Computed values

With HSE06 hybrid DFT, we obtain for the Au<sub>In</sub> defect in CuAl2-type AgIn<sub>2</sub> (1 of 16 replaced) a density of electronic states g(E) within roughly 0.4 eV on either side of the Fermi level of 0.337 states/eV per atom.
Calculations on the Fe<sub>In</sub> defect (next to 2 In and 10 Sr) in Sr<sub>7</sub>In<sub>3</sub>O<sub>2</sub> (space group P2/m, monoclinic) (1 of 6 replaced) with DFT (PBEsol) yield a density of electronic states g(E) within roughly 0.4 eV on either side of the Fermi level of 0.580 states/eV per atom, an electron spin polarization in an energy window around E<sub>F</sub> of -19.80 %, a total spin magnetic moment of the cell of 3.226 μB and a largest local magnetic moment (spin contribution) of 2.969 μB.
With r2SCAN meta-GGA, we obtain for a neutral S vacancy (site 4 of 4) in Pt2S2SeTe (space group P3m1) (36-atom cell) a density of electronic states g(E) within roughly 0.4 eV on either side of the Fermi level of 0.209 states/eV per atom.
With DFT (PBEsol), we obtain for S substituting for P in BaIrP (space group P213) (1 in 8) a density of electronic states g(E) within roughly 0.4 eV on either side of the Fermi level of 0.268 states/eV per atom.
Calculations on the Cr<sub>Nb</sub><sup>0</sup> defect in Nb<sub>2</sub>CrMn (space group P4/mmm, tetragonal) (32 atoms per supercell) with r2SCAN meta-GGA yield a density of electronic states g(E) within roughly 0.4 eV on either side of the Fermi level of 0.675 states/eV per atom.
With r²SCAN+SOC, we obtain for La4Ir3Cu (space group Pmm2) a density of electronic states g(E) within roughly 0.4 eV on either side of the Fermi level of 0.551 states/eV per atom.
Calculations on Ti4V3C2N5 (space group P-1) with DFT-LDA yield a density of electronic states g(E) within roughly 0.4 eV on either side of the Fermi level of 0.489 states/eV per atom.
With HSE06 hybrid DFT, we obtain for Ba4PdZn3 (space group Pmm2) a density of electronic states g(E) within roughly 0.4 eV on either side of the Fermi level of 0.703 states/eV per atom.
With TM, we obtain for the Au<sub>Zn</sub> defect (site 4 of 5) in Sr<sub>2</sub>PtZn<sub>7</sub> (space group C222, orthorhombic) (1 of 21 replaced) a density of electronic states g(E) within roughly 0.4 eV on either side of the Fermi level of 0.470 states/eV per atom.
Calculations on the Mn<sub>Ni</sub> defect in Ti<sub>2</sub>Ni<sub>2</sub>Zn<sub>3</sub> (space group R-3m, rhombohedral) (1 of 8 replaced) with HSE06 hybrid DFT yield a density of electronic states g(E) within roughly 0.4 eV on either side of the Fermi level of 0.393 states/eV per atom.
Calculations on MnFeSi<sub>4</sub> (space group P4/mmm, tetragonal) with HSE06 hybrid DFT yield a density of electronic states g(E) within roughly 0.4 eV on either side of the Fermi level of 0.172 states/eV per atom, an electron spin polarization in an energy window around E<sub>F</sub> of 27.29 % and a largest local magnetic moment (spin contribution) of 1.046 μB.
Calculations on Zr<sub>3</sub>TaN (space group Pm-3m, cubic) with r2SCAN meta-GGA yield a density of electronic states g(E) within roughly 0.4 eV on either side of the Fermi level of 0.622 states/eV per atom.